Simulation summary

BeO [P63mc], In migration by the interstitial mechanism, wurtzite, charge +1 by r2SCAN meta-GGA => 3D migration barrier 2.33 eV
ε-Fe2N-type W2C, dilute Mg_W center by r2SCAN meta-GGA (remark: with a chemical potential of 0.0 eV for the replaced atom) => enthalpy of solution from the pure element 0.01 eV
Li3TlTiS4 [P-43m, No. 215], Ti_Li center, in the growth limit that most favours this defect by r2SCAN+rVV10 with HSE06 band edges => formation energy with the Fermi level at midgap 1.31 eV
AgZnGaS3 [Cm, No. 8], Zn_Ag center, in the growth limit that most favours this defect by r2SCAN with HSE06 band edges => charge-state +1 formation energy (EF at the VB maximum) -0.56 eV, charge-state 0 formation energy (EF at the VB maximum) 1.33 eV, charge-state -1 formation energy (EF at the VB maximum) 4.02 eV
SrMg3SiN4 [I41/a, No. 88], C_N center, Wyckoff position 16f (0.05, 0.08, 0.2), at the chemical potential limit most favorable to the defect by r2SCAN with HSE06 band edges => formation energy with the Fermi level at midgap 1.49 eV
X1-Lu2SiO5, Cl_O center, Wyck. 4e, frac. coords [0.29, 0.06, 0.3] by r2SCAN with HSE06 band edges => zero-phonon line for hole capture in charge state -1 4.47 eV, reorganisation energy λ for hole capture by a centre of charge -1 1.65 eV, mean energy of the phonons coupled to hole capture by a centre of charge -1 70 meV, lower bound on the Huang–Rhys factor S for hole capture in charge state -1 23.7, ΔEb (classical, nonradiative hole capture, q = -1) 1.20 eV, peak emission energy Eem for hole capture at charge -1 (if radiative) 2.82 eV
Zn5TeSe4 [I-4m2, No. 119], Va_Zn center, Wyck. 4e, frac. coords [0, 0, 0.19] by r2SCAN with HSE06 band edges (remark: further charges may be stable) => E_ZPL (electron capture, initial charge -1) 0.88 eV, relaxation energy for electron capture in charge state -1 0.24 eV, average vibrational quantum for electron capture by a centre of charge -1 21 meV, lower bound on the electron–phonon coupling strength (Huang–Rhys S) for electron capture at defect charge -1 11.3, classical nonradiative multiphonon (NMP) barrier for electron capture in charge state -1 0.42 eV, photoluminescence peak energy for radiative recombination of a conduction-band electron with the defect in charge state -1 0.64 eV
RhCuGa2 [Cmme, No. 67], (001) face, terminated by a half-occupied layer of Ga, with Rh beneath by r2SCAN meta-GGA => work function φ 4.58 eV